Simulation summary

formula; symmetry; case; theory; result
indium monotelluride; Fm-3m; Ru_In center, 1 in 16; HSE; density of states within about 0.4 eV of the Fermi level 0.351 states/eV per atom
ZnTiLa2As2O2; P-4m2; -; HSE; density of states within about 0.4 eV of the Fermi level 0.346 states/eV per atom
BiPd4BaP2; P4/mmm; -; r2SCAN+SOC; density of states within about 0.4 eV of the Fermi level 0.603 states/eV per atom
AlCo3Sc2; R-3m; -; GGA-PBEsol; density of states within about 0.4 eV of the Fermi level 1.249 states/eV per atom
BiAu4Ba; F-43m; Pt_Au center, 1 in 16; r²SCAN; density of states within about 0.4 eV of the Fermi level 0.326 states/eV per atom
Co3PtPd2; P3m1; -; DFT-LDA; "density of states within about 0.4 eV of the Fermi level 1.211 states/eV per atom; spin polarisation near the Fermi level -55.41 %; largest spin moment on one atom 1.880 μB"
Y4As3Te; P63/mmc; -; r²SCAN; density of states within about 0.4 eV of the Fermi level 0.248 states/eV per atom
Sr2Rh4BiSb3; C222; As substituting for Sb (5-fold site), 1 in 9; GGA-PBEsol; density of states within about 0.4 eV of the Fermi level 0.660 states/eV per atom
α-SnO; P4/nmm; Ge substituting for Sn, 1 in 16; DFT-LDA; density of states within about 0.4 eV of the Fermi level 0.055 states/eV per atom
Ru5Rh7; P2/m; -; r²SCAN; density of states within about 0.4 eV of the Fermi level 1.018 states/eV per atom
AuNb7; P4/mmm; Sc_Nb center (site 3 of 3), 1 in 28; SOGGA; density of states within about 0.4 eV of the Fermi level 0.878 states/eV per atom
SnRh2Y; I4/mmm; -; r2SCAN+SOC; density of states within about 0.4 eV of the Fermi level 0.432 states/eV per atom
Hf6NbC4N3; Cm; neutral C vacancy (site 3 of 4), 42-atom cell; r²SCAN; density of states within about 0.4 eV of the Fermi level 0.225 states/eV per atom
ordered Sn0.25Ge0.3125Si0.4375; Cm; Pb_Si center (site 1 of 7), 1 in 14; HSE; density of states within about 0.4 eV of the Fermi level 0.036 states/eV per atom
GaNi2Ti; P4/mmm; neutral Ga_Ni center, 32-atom cell; HSE12s; density of states within about 0.4 eV of the Fermi level 0.381 states/eV per atom
Al3Ga8; C2/m; -; GGA-PBEsol; density of states within about 0.4 eV of the Fermi level 0.375 states/eV per atom